Computed values

Compound & Space group & System & Functional & Remark & Result \\
\hline
aqueous [MoOF2(OH)(H2O)2] & - & distorted octahedral, doublet & ωB97M-V/SMD//B3LYP-D4 with no outer waters & a structure keeps a stray imaginary mode & spin population at the Mo center 0.95 \\
Rh surface vacancy on CsCl-structured RhAl(110) with mixed Al–Rh termination & - & unreconstructed & r²SCAN & not checked against measurements & attempt frequency ν_0 (Vineyard) along [001] 21 THz; imaginary frequency at the top of the migration barrier along [001], given as a positive number 3.1 THz \\
gas-phase reaction Fe(iPr-amd)3 + H2O → Fe(OH)(iPr-amd)2 + HiPr-amd & - & iPr-amd: N,N'-diisopropylacetamidinato & PBE0-D3(BJ) & not checked against measurements; a ground state's spin is unsure & ΔH(298 K) of reaction 4.0 kJ/mol; ΔrS(298 K, 1 bar) 92 J/(mol K) \\
Ga1 In1 O4 Zn1 & P2/m, no. 10 & N_O–Si_Ga center, Ga and Zn ordered in rows, charge +2, C1 symmetry, local vibrational mode: the 3rd highest of 3 & RPBE at r2SCAN's lattice & its lab check passed, but had no case like this & harm. freq. 806 cm-1 \\
a-Ga-Zn-O (Ga:Zn = 5:1) containing an H_i defect & - & simulation cell of 174 atoms, sample ID 5 & DD-PBE0 + transition-state theory with r2SCAN prefactors & a learned potential made the glass; the activation energy is too high, to judge by measurements & log10 of the defect diffusion coefficient in cm²/s for charge state +1 at 100 °C -17.1; log10 of the defect diffusion coefficient in cm²/s for charge state +1 at 200 °C -13.9; log10 of the defect diffusion coefficient in cm²/s for charge state +1 at 300 °C -11.8; log10 of the defect diffusion coefficient in cm²/s for charge state +1 at 400 °C -10.4 \\
pseudomorphic W on Fe(100) & - & 3 monolayers & r2SCAN+rVV10 & - & Φ 4.74 eV; shortest interfacial bond length to substrate Fe 2.55 angstrom; first-layer Bader charge per atom 0.11 e; absolute value of the Hirshfeld-projected spin moment per atom, top layer 0.04 μB; ε_d − E_F (top layer) 0.08 eV \\
monoclinic (P21/c) HfO2 with Co on 3.12% of the cation sites and compensating vacancies on 1.56% of the O sites & - & stress-free, one quasi-random Hf31CoO63 cell & r2SCAN+rVV10 & - & Z*(Co), mean 2.23 e; Z*(Hf), mean 5.12 e; Z*(O), mean -2.55 e \\
Se1 Zn1 & - & H hopping between interstitial positions, path: the lowest for long-range travel, charge +1 & HSE06 & not checked against measurements & migration energy 0.61 eV; activation volume for migration (positive when the barrier increases with pressure) -6.7 Å^3; dE_m/dε for in-plane biaxial strain, (001) plane (ε > 0 in tension, min. over orientations) 3 meV/%; highest slope of migration energy vs. tensile biaxial strain in the (001) plane among hop orientations 60 meV/%; smallest signed change in migration barrier per unit tensile strain over all orientations, uniaxial stress along [110] 2 meV/%; maximum strain derivative of the migration barrier over orientations, uniaxial stress along [110] (tensile strain positive) 55 meV/% \\
non-crystalline In-Ga oxide of metal composition In:Ga = 2:1 & - & In atom (neighbours O at 2.07, 2.10, 2.12, 2.26 and 2.36 Å; H at 1.87 Å; nearest metal Ga at 3.04 Å; 1.87 Å from the defect) at interstitial H (charge -1; as H on metal; nearest metals In at 1.9 Å, In at 2.0 Å, In at 2.4 Å, Ga at 2.7 Å and Ga at 3.2 Å) & r2SCAN ΔSCF & not checked against measurements; a learned potential made the glass; usually not the lowest form at this charge; without the cell's charged background, about 0.2 eV higher per unit of positive charge & core-electron binding energy shift ΔCEBE of In 3d from the In mean in the defect-free film -0.36 eV \\
gas-phase reaction CHF3 → CF3 + H & - & - & ωB97M(2)//PBE0-D3(BJ) & not checked against measurements & enthalpy change for the reaction at 298 K 445.4 kJ/mol \\
the reaction AlH(CH3)Cl* → AlHCl* + CH3* on Al/Co-terminated CoAl(110) & - & - & harmonic transition-state theory on RPBE//rev-vdW-DF2 & no saddle, as the path falls straight to the products & log10 of the forward rate constant in s⁻¹ at 200 °C 8.7; log10 of the forward rate constant in s⁻¹ at 300 °C 9.3; log10 of the forward rate constant in s⁻¹ at 400 °C 9.7; log10 of the reverse rate coefficient in s⁻¹ per surface site at 300 °C, for unit coverages of the reacting species 8.5; log10 of the reactive uptake coefficient per gas-surface collision at T = 300 °C 0.0 \\
gallium-doped wurtzite Al0.75Sc0.25N (25% of cation sites) & - & σ = 0, single SQS configuration, Al24Sc12Ga12N48 & r2SCAN+rVV10 & - & longitudinal acoustic velocity along c (open circuit) 8.56 km/s \\
gaseous PMe2(OtBu) & - & name: (tert-butoxy)dimethylphosphine & ωB97M-V without VV10//ωB97X-D3(BJ) & - & dipole moment 0.33 D \\
aqueous-phase [Bi(OH)3(H2O)] & - & sawhorse geometry, spin singlet & ωB97M-V/SMD//B3LYP-D4 with 12 explicit outer waters & - & total IAO charge of the explicit outer hydration shell -0.19 e \\
[RuO(H2O)5]²⁺(aq) + HF(aq) ⇌ [RuF(OH)(H2O)4]²⁺(aq) + H2O & - & - & ωB97M-V/C-PCM//B3LYP-D4 with no outer waters & not checked against measurements, and ωB97M-V/SMD's mean absolute error on binding constants is 8.1 log units & log K at 25 °C -6.8 \\
3-layer stack of H-MoTe2 in AbA BcB CbC stacking & - & stacking listed bottom to top, anions in uppercase & r2SCAN+rVV10 & not checked against measurements & interlayer adhesion energy per interface 21.96 meV Å⁻²; electrostatic potential difference (vacuum above minus vacuum below) -52.4 mV; out-of-plane dipole moment per unit area P_2D (positive upward) -0.464 pC/m \\